DFT results

- Co4WTi (#216), +2.25% biaxial strain in the (111) plane: r²SCAN electronic DOS in a window of about ±0.2 eV centered on the Fermi energy 0.873 states/eV per atom, near-EF spin polarization -20.95 %, highest spin magnetic moment among all atomic sites 1.684 μB
- Sn8AuCo (#21): PBEsol formation energy per atom -0.13 eV/atom